First-principles data

Formula	System	Method	Remark	Result
Al(CH$_3$)$_3$(ads) on Rh(211) with an initial acetylacetonate coverage of 1.7 per nm²	1.78 nm² cell, acac: acetylacetonate	r2SCAN+rVV10//rev-vdW-DF2	the same calculation in rev-vdW-DF2 missed its lab check on clean surfaces; an adsorbed state may be short-lived; it may split as it lands; the slab's lower magnetic state isn't used	energy of adsorption (negative = exothermic) -2.92 eV
Al(CH$_3$)$_2$ on Al/Ni-terminated NiAl(110) with 3.2 preadsorbed PF$_3$ per nm²	surface cell area 0.94 nm²	rev-vdW-DF2	-	minimum bond length from adsorbed-species aluminum to surface nickel 2.46 Å; shortest Al(adsorbate)–Al(surface) bond length 2.90 Å; longest aluminum-carbon bond length in the adsorbate 1.98 Å; longest carbon-hydrogen bond length in the adsorbate 1.10 Å